Q: What does DFT-HSE06 give for a defect pair of Zn at a substitutional site and C at a substitutional site in silicon (charge 0, spin 1, about C3v symmetry, nucleus: Si with 4 Si at 2.35 to 2.37 Å, 2.35 Å from the atom with the most spin, mean of 3 alike) (remark: the isotropic part lacks core polarization)?
A: The weakest principal silicon-29 hyperfine coupling is 2.87 MHz, the ²⁹Si hyperfine parameter A_2 (principal values ordered by magnitude) is 4.15 MHz and the ²⁹Si principal hyperfine coupling constant of largest magnitude is 5.14 MHz.

Q: What does DFT-HSE06 give for Ti substituting for Si in 4H-silicon carbide (4H polytype, charge -1, spin 1/2, on the quasi-cubic site of Si, about C1 symmetry, nucleus: Si with 4 C at 1.84 to 1.91 Å, 3.02 Å from the atom with the most spin) (remark: not fully relaxed; sensitive to the k-mesh; rough, as it's sensitive to the k-mesh; the isotropic part lacks core polarization)?
A: The weakest principal silicon-29 hyperfine coupling is -40.8 MHz, the ²⁹Si hyperfine parameter A_2 (principal values ordered by magnitude) is -41.3 MHz and the ²⁹Si principal hyperfine coupling constant of largest magnitude is -44.3 MHz.